Calculated properties

| crystal | system | theory | remark | result |
|---|---|---|---|---|
| interstitial hydrogen close to the interface of nitridated SiO<sub>2</sub> on the polar faces of 4H-SiC | 4.9 Å into the 4H-SiC from interface 1, the Si face, (0001), of 4H-SiC against nitrided SiO2, bonded to 1 C + 1 Si at charge +1, bonded to 2 Si at charge -1 | HISS | one site in one model; a metastable level in HSE06; its depth differs with its charge; the same calculation in HSE06 missed its lab check | (0/-1) charge transition level above the VBM of 4H-SiC 1.46 eV |
| gaseous RuH2F2 | name: difluorodihydridoruthenium | binary-encounter-Bethe (BEB) theory on Hartree-Fock orbitals with an ωB97M-V threshold | not checked against measurements; Hartree-Fock's electronic state may differ from DFT's | total electron ionization cross section at 100 eV 6.90 Å²; total electron ionization cross section at 200 eV 6.16 Å²; total electron ionization cross section at 500 eV 4.00 Å²; total electron ionization cross section at 1000 eV 2.53 Å² |
| clean AlN(10-10) slab | surface Al atom (bonded to 3 N, and to Cl of the adsorbate; level with the adsorbate-free surface's top heavy atom) beside reacted MoO2Cl2 (split into ClMoO2 (on Al and N) and Cl (on Al)), coverage 1.08 per nm² | PBEsol ΔSCF on r2SCAN+rVV10 geometries | its lab check passed, but had no case like this; its calibration, in a metal, may not carry over; other products may be lower | Al 2p3/2 binding energy (referenced to the vacuum level of the adsorbate-free surface, calibrated to one measured line) 78.16 eV |
| B20 CoSi(001) / 7 atomic planes of Ta-terminated rock-salt TaN(111) / B20 CoSi(001) junction | listed from the bottom up, matched at 5:12:5 surface cells, strained by up to 2.7%, each crystal's close-packed rows turned from the last one's by 7° then 7° | r²SCAN | an idealized interface | perpendicular distance from the topmost atomic plane of the lower CoSi to the lowest atomic plane of TaN 2.36 Å; minimum Si-N distance at the interface between the lower CoSi and the TaN 3.38 Å; minimum Si-Ta distance at the interface between the lower CoSi and the TaN 2.42 Å; minimum Co-N distance at the interface between the lower CoSi and the TaN 3.31 Å; minimum Co-Ta distance at the interface between the lower CoSi and the TaN 2.37 Å |